Calculated properties

Task: estimate the transition-state theory on HSE06-D3(BJ)//r2SCAN+rVV10 result for the reaction [CHO2]* + Ru(EtCp)2 → EtCp* + [CHO2]Ru(EtCp) (Ru(EtCp)2 = bis(ethylcyclopentadienyl)ruthenium) at a full inhibitor layer of HCOOH (bound by HCOOH + OH* → CHO2* + H2O; 1.4 per nm²), less one molecule per cell, on SiOCH, modeled as methylated amorphous SiO2 with 2.8 Si-CH3 and 1.4 OH per nm² (in-plane cell area 1.45 nm², pressure of the gas 10 Pa) (remark: not checked against measurements; from a constrained structure, not a true saddle; one patch of a glass that a learned potential made; the slab may have a lower form; with estimated vibrations).
Answer: log10(net TOF / s⁻¹) at 150 °C, without competing reactions -37.1, log10(net TOF / s⁻¹) at 250 °C, without competing reactions -30.3 and log10(net TOF / s⁻¹) at 350 °C, without competing reactions -25.6